{"formula": "SiO2/Si(110)", "case": "Si atom (bonded to 4 Si at 2.33 to 2.38 Å; 2.9 Å into the Si from the interface) in a stack", "xc": "PBEsol ΔSCF on HSE06 geometries", "remark": "atoms' shifts narrowly missed their lab check; one small model of the interface; the frozen core made Si's shifts 12% too large in test molecules", "core-level Si 2p binding-energy shift (relative to the mean line inside the Si) [eV]": -0.01, "initial-state part of the Si 2p shift (relative to the mean line inside the Si) [eV]": -0.06, "final-state (screening) part of the Si 2p shift (relative to the mean line inside the Si) [eV]": 0.05}
{"formula": "diamond cubic Si", "sg": "Fd-3m", "case": "C on Si's site next to interstitial H, charge +1, atom: Si with 1 C at 1.98 Å and 3 Si at 2.36 to 2.41 Å, 2.0 Å from the defect", "xc": "PBEsol ΔSCF on r2SCAN geometries", "remark": "such values missed their lab check; one k-point can split like atoms by about 0.3 eV; the frozen core may make Si's shifts 10 to 20% too large; less sure, as charge may have moved towards the hole", "core-level Si 2p binding-energy shift (relative to the perfect crystal) [eV]": 0.73}
{"formula": "Si3N4/Si(001)", "case": "Si atom (bonded to 4 N at 1.72 to 1.88 Å; 2.3 Å from the defect's centre; 3.6 Å into the amorphous Si3N4 from the interface) at interstitial H (charge +1; 1.5 Å into the amorphous Si3N4 from the interface) in a stack", "xc": "r2SCAN ΔSCF on HSE06 geometries", "remark": "atoms' shifts narrowly missed their lab check; one small model of the interface; the frozen core made Si's shifts 12% too large in test molecules", "core-level Si 2p binding-energy shift (relative to the same atom without the defect) [eV]": 1.02}
{"formula": "SiO2/Si0.75Ge0.25(110) strained to Si", "case": "Si atom (bonded to 4 O at 1.57 to 1.74 Å; 2.4 Å from the defect's centre; 2.2 Å into the amorphous SiO2 from the interface) at interstitial H (charge +1; 3.0 Å into the amorphous SiO2 from the interface) in a stack", "xc": "PBEsol ΔSCF on HSE06 geometries", "remark": "atoms' shifts narrowly missed their lab check; one small model of the interface; the frozen core made Si's shifts 12% too large in test molecules", "core-level Si 2p binding-energy shift (relative to the same atom without the defect) [eV]": 1.36, "initial-state part of the Si 2p shift (relative to the same atom without the defect) [eV]": 1.42, "final-state (screening) part of the Si 2p shift (relative to the same atom without the defect) [eV]": -0.06}
{"formula": "aluminum-doped HfO2/SiO2 on (001) silicon", "case": "Si atom (bonded to 4 O at 1.61 to 1.62 Å; 2.9 Å into the amorphous SiO2 from the SiO2/HfO2 interface nearest the channel's upper face) in a stack", "xc": "r2SCAN ΔSCF on HSE06 geometries", "remark": "atoms' shifts narrowly missed their lab check; one small model of the interface; the frozen core made Si's shifts 12% too large in test molecules; includes this model's interface dipole", "core-level Si 2p binding-energy shift (relative to the mean line inside the Si) [eV]": 3.58}
{"formula": "alpha-quartz silica", "case": "Pt(i), charge 0, atom: Si with 4 O at 1.64 to 1.80 Å and 1 Pt at 2.31 Å, 2.3 Å from the defect", "xc": "PBEsol ΔSCF on r2SCAN geometries", "remark": "such values missed their lab check; the frozen core may make Si's shifts 10 to 20% too large", "core-level Si 2p binding-energy shift (relative to the perfect crystal) [eV]": -0.53}
{"formula": "β-silicon nitride", "case": "Si(N)-Va(N), charge -2, on the N site with 3 Si at 1.73 to 1.74 Å, atom: Si with 4 Si at 2.18 to 2.61 Å and 1 N at 2.81 Å, part of the defect", "xc": "HSE06 ΔSCF on r2SCAN geometries", "remark": "such values missed their lab check; the frozen core may make Si's shifts 10 to 20% too large", "core-level Si 2p binding-energy shift (relative to the perfect crystal) [eV]": -5.55}
{"formula": "4H-silicon carbide", "sg": "P63mc", "case": "O(i), 4H polytype, charge -2, atom: Si with 1 O at 1.77 Å and 4 C at 1.95 to 1.98 Å, 1.8 Å from the defect", "xc": "HSE06 ΔSCF on r2SCAN geometries", "remark": "such values missed their lab check; the frozen core may make Si's shifts 10 to 20% too large", "core-level Si 2p binding-energy shift (relative to the same site in the perfect crystal) [eV]": -0.82, "core-level Si 2p binding-energy shift (relative to the mean over Si's sites in the perfect crystal) [eV]": -0.80}